DFT results

| Formula | Case | Method | Remark | Result |
|---|---|---|---|---|
| low-cristobalite SiO₂ (101) facet terminated by single silanols at 4.9/nm² | C atom (in C8H17N2Ni; bonded to 3 H and C; 3.1 Å above the adsorbate-free surface's top heavy atom; one of 4 alike) of the adsorbed product of the step O-H* + Ni(iPr-amd)2 → O-Ni(iPr-amd)* + HiPr-amd (iPr-amd = N,N'-diisopropylacetamidinato), surface concentration Γ = 0.61 nm⁻² | r²SCAN ΔSCF on r²SCAN+rVV10 geometries | its lab check passed, but had no case like this; the product may have lower forms | core-level C 1s binding energy (from the vacuum level of the adsorbate-free surface, calibrated to one measured line) 290.74 eV |
| β-Si₃N₄ (0001) with surface densities of 6.0 nm⁻² for NH₂ and 6.0 nm⁻² for NH | C atom (in a molecule with no bond to the surface; bonded to 3 H and N; one of 6 alike) of intact adsorbed ZrCp(NMe2)3, surface concentration Γ = 0.67 nm⁻² | PBEsol ΔSCF on r²SCAN+rVV10 geometries | its lab check passed, but had no case like this | core-level C 1s binding energy (from the vacuum level of the adsorbate-free surface, calibrated to one measured line) 289.74 eV |
| surface-fluorinated monoclinic HfO₂(001) bearing 7.6 bridging fluorine atoms per square nanometer | C atom (bonded to 3 H and N; one of 2 alike) of intact adsorbed HNMe2, surface concentration Γ = 0.95 nm⁻² | HSE06 ΔSCF on r²SCAN+rVV10 geometries | its lab check passed, but had no case like this; one of several forms of this termination; the surface is metastable, as it has a lower form | core-level C 1s binding energy (from the vacuum level of the adsorbate-free surface, calibrated to one measured line) 291.51 eV |
| O(2×2)/Ru(0001) surface with hcp-site O at 1/4 ML coverage | C atom (bonded to 3 H and Al) of intact adsorbed AlMeCl2, surface concentration Γ = 0.99 nm⁻² | PBEsol ΔSCF on r²SCAN+rVV10 geometries | its lab check passed, but had no case like this; the hole is probably overscreened in this small cell | core-level C 1s binding energy (from the Fermi level, calibrated to one measured line) 283.77 eV |
| hydroxylated m-ZrO₂(1̄11) at a bridging OH coverage of 4.5 nm⁻² | C atom (bonded to 3 H and Al; C-Al 1.97 Å) of intact adsorbed AlMe2Cl, surface concentration Γ = 0.75 nm⁻² | HSE06 ΔSCF on r²SCAN+rVV10 geometries | its lab check passed, but had no case like this; partly dissociated, with a bond stretched by over 18%; a bond of the surface opens | core-level C 1s binding energy (from the vacuum level of the adsorbate-free surface, calibrated to one measured line) 287.84 eV |
| hydroxylated α-Al2O3(0001), with 15.3 bridging OH per nm² | C atom (in a molecule with no bond to the surface; bonded to H, 2 C and Zr; one of 5 alike) of intact adsorbed ZrCp(NMe2)3, coverage 0.73 per nm² | HSE06 ΔSCF on r²SCAN+rVV10 geometries | its lab check passed, but had no case like this | core-level C 1s binding energy (from the vacuum level of the adsorbate-free surface, calibrated to one measured line) 288.96 eV |